{"compound": "bare monoclinic HfO2(-111)", "system": "N atom (bonded to 2 H and N, and to Hf of the surface; donating an H bond to O) of intact adsorbed N2H4, coverage 0.76 per nm²", "method": "PBEsol ΔSCF on r2SCAN+rVV10 geometries", "remark": "its lab check passed, but had no case like this", "N 1s BE (vs. E_vac of the adsorbate-free surface, one-point calibration to experiment) [eV]": 406.50}
{"compound": "α-cristobalite SiO2 (101) with silanol number αOH = 4.9 nm⁻² (single silanols)", "system": "N atom (in C16H42N4Zr; bonded to 2 C and Zr; one of 2 alike) of reacted Zr(NEt2)4 (turned into C16H42N4Zr (with H2 from the slab, on O)), coverage 0.61 per nm²", "method": "HSE06 ΔSCF on r2SCAN+rVV10 geometries", "remark": "its lab check passed, but had no case like this; other products may be lower", "N 1s BE (vs. E_vac of the adsorbate-free surface, one-point calibration to experiment) [eV]": 403.43}
{"compound": "gaseous tricarbonyl(nitrosyl)cobalt (Co(CO)3(NO))", "system": "N atom (bonded to O and Co), isolated molecule", "method": "PBEsol ΔSCF on r2SCAN+rVV10 geometries", "N 1s XPS binding energy on the vacuum scale with single-line experimental calibration [eV]": 408.57, "ΔBE(N 1s) vs. gas-phase NH3 (reference N bonded to 3 H) [eV]": 3.05}
{"compound": "bare β-Si3N4(0001)", "system": "N atom (in C9H24HfN3; bonded to 2 C and Hf) of the adsorbed product of the step Hf(NEtMe)4 → Hf(NEtMe)3* + NEtMe*, coverage 0.67 per nm²", "method": "r2SCAN ΔSCF on r2SCAN+rVV10 geometries", "remark": "its lab check passed, but had no case like this; the surface is metastable, as it has a lower form; the product may have lower forms", "N 1s BE (vs. E_vac of the adsorbate-free surface, one-point calibration to experiment) [eV]": 404.52, "ΔBE(N 1s) vs. the substrate peak [eV]": 1.89, "ΔBE_initial(N 1s) vs. substrate peak [eV]": 1.81, "final-state component of the N 1s CLS (referenced to the substrate line) [eV]": 0.08}
{"compound": "amorphous Al2O3 sandwiched between TaN(001) electrodes with 4.8 additional O atoms/nm²", "system": "N atom (bonded to 5 Ta at 2.06 to 2.26 Å; in the electrode's outer plane) in a stack", "method": "r2SCAN ΔSCF", "remark": "atoms' shifts narrowly missed their lab check; one small model of the interface; the stack has a lower, rebuilt form", "N 1s binding energy relative to the Fermi level, calibrated to one measured line [eV]": 397.99, "relative N 1s binding energy (mean line inside the electrode set to zero) [eV]": -0.17}
{"compound": "bare Ir(111) surface", "system": "N atom (in NH2; bonded to 2 H, and to 2 Ir of the surface) of the adsorbed product of the step NH3 → NH2* + H* (NH3 dissociates at a bond to H), coverage 0.98 per nm²", "method": "r2SCAN ΔSCF on r2SCAN+rVV10 geometries", "remark": "the product may have lower forms", "N 1s binding energy (referenced to the Fermi level, calibrated to one measured line) [eV]": 398.38}
{"compound": "(-111)-oriented monoclinic ZrO2 after surface hydroxylation (4.5 × 10¹⁴ OH/cm² in bridging sites)", "system": "N atom (in C7H12HfNO; bonded to 2 C and Hf, and to Zr of the surface) of the adsorbed product of the step O-Hf(C5H5)(NMe2)2* + H2O → O-Hf(C5H5)(NMe2)(OH)* + HNMe2 (earlier: HfCp(NMe2)3 binds at O-H and loses NMe2 as HNMe2), coverage 0.75 per nm²", "method": "r2SCAN ΔSCF on r2SCAN+rVV10 geometries", "remark": "its lab check passed, but had no case like this; the product may have lower forms", "N 1s BE (vs. E_vac of the adsorbate-free surface, one-point calibration to experiment) [eV]": 402.89}
{"compound": "bare Rh(111) surface", "system": "N atom (bonded to 2 C and Zr, and to Rh of the surface; one of 3 alike) of intact adsorbed ZrCp(NMe2)3, coverage 1.01 per nm²", "method": "r2SCAN ΔSCF on r2SCAN+rVV10 geometries", "remark": "its lab check passed, but had no case like this", "N 1s binding energy (referenced to the Fermi level, calibrated to one measured line) [eV]": 398.74}
{"compound": "gaseous N,N'-diisopropyl-N'',N''-dimethylguanidine (Hguan)", "system": "N atom (bonded to 3 C), isolated molecule", "method": "PBEsol ΔSCF on r2SCAN+rVV10 geometries", "N 1s XPS binding energy on the vacuum scale with single-line experimental calibration [eV]": 404.84, "ΔBE(N 1s) vs. gas-phase NH3 (reference N bonded to 3 H) [eV]": -0.68}
{"compound": "bare CoSi2(111) slab whose topmost trilayer is Si–Co–Si", "system": "N atom (in C6H18N3Si; bonded to 2 C and Si, and to Si of the surface; one of 2 alike) of reacted SiH(NMe2)3 (split into C6H18N3Si (on Co and Si) and H (on Co)), coverage 0.91 per nm²", "method": "PBEsol ΔSCF on r2SCAN+rVV10 geometries", "remark": "its lab check passed, but had no case like this; other products may be lower", "N 1s binding energy (referenced to the Fermi level, calibrated to one measured line) [eV]": 399.75}
{"compound": "amorphous InGaZnO4 with 6.9 OH per nm²", "system": "N atom (in C6H18HfN3; bonded to 2 C and Hf, and to Ga of the surface) of the adsorbed product of the step O-H* + Hf(NMe2)4 → O-Hf(NMe2)3* + HNMe2, coverage 0.86 per nm²", "method": "r2SCAN ΔSCF on r2SCAN+rVV10 geometries", "remark": "its lab check passed, but had no case like this; one small patch, and a learned potential made the glass; the surface is metastable, as it has a lower form; the product may have lower forms", "N 1s BE (vs. E_vac of the adsorbate-free surface, one-point calibration to experiment) [eV]": 403.38}
{"compound": "amorphous Al2O3 sandwiched between TiN(001) electrodes with 5.2 additional O atoms/nm²", "system": "N atom (bonded to 6 Ti at 1.97 to 2.55 Å; 2.2 Å from the defect's centre; 1.9 Å into the electrode from the electrode's outer plane) at interstitial O (3.2 Å into the electrode from the electrode's outer plane) in a stack", "method": "PBEsol ΔSCF on r2SCAN geometries", "remark": "atoms' shifts narrowly missed their lab check; one small model of the interface; the stack has a lower, rebuilt form", "N 1s binding energy relative to the Fermi level, calibrated to one measured line [eV]": 396.66, "N 1s BE shift vs. the mean BE inside the defect-free electrode [eV]": -0.84, "N 1s core-level shift in the initial-state approximation, relative to the average for atoms inside the electrode in the absence of the defect [eV]": -0.59, "N 1s CLS, final-state part (ref. electrode interior mean, no defect) [eV]": -0.25}
{"compound": "AlN(0001), with NH2 on three in four of the top Al atoms and NH3 on the rest", "system": "surface N atom (bonded to 2 H and Al, and to B of the adsorbate; donating 2 H bonds to N; 0.1 Å above the adsorbate-free surface's top heavy atom) beside intact adsorbed BF3, coverage 1.00 per nm²", "method": "PBEsol ΔSCF on r2SCAN+rVV10 geometries", "remark": "its lab check passed, but had no case like this; the slab has an unscreened polarization field; the slab's own field lowers the top's lines by roughly 0.55 eV against the substrate's", "N 1s BE (vs. E_vac of the adsorbate-free surface, one-point calibration to experiment) [eV]": 402.52, "ΔBE(N 1s) vs. the substrate peak [eV]": 1.67}
{"compound": "bare NiSi(010), in the setting Pnma, whose b is the shortest axis", "system": "N atom (in C6H18N3Si; bonded to 2 C and Si; N-C 1.45 Å, N-Si 1.72 Å) of reacted SiH(NMe2)3 (split into C6H18N3Si (on Si) and H (on Ni)), coverage 0.89 per nm²", "method": "PBEsol ΔSCF on r2SCAN+rVV10 geometries", "remark": "its lab check passed, but had no case like this; the thin slab distorts; the surface is metastable, as it has a lower form; other products may be lower; the hole is probably overscreened in this small cell", "N 1s binding energy (referenced to the Fermi level, calibrated to one measured line) [eV]": 399.30}
{"compound": "Mo(110) with one threefold-site O atom per two top-layer Mo atoms (2×1 periodicity)", "system": "N atom (in H3N2; bonded to 2 H and N, and to Mo of the surface) of the adsorbed product of the step N2H4 → NHNH2* + H* (N2H4 dissociates at a bond to H), coverage 0.89 per nm²", "method": "RPBE ΔSCF on r2SCAN+rVV10 geometries", "remark": "the product may have lower forms", "N 1s binding energy (referenced to the Fermi level, calibrated to one measured line) [eV]": 400.62}
{"compound": "bare Cu(111)", "system": "N atom (in FN; bonded to F, and to 3 Cu of the surface) of reacted NF3 (split into FN (on Cu) and 2 × F (on Cu)), coverage 1.14 per nm²", "method": "PBEsol ΔSCF on r2SCAN+rVV10 geometries", "remark": "its lab check passed, but had no case like this; other products may be lower", "N 1s binding energy (referenced to the Fermi level, calibrated to one measured line) [eV]": 398.25}